First-principles data

r2SCAN gives rhombohedral BaPbScTaO6 (R3m) a volume of 13.9 Å³ per atom.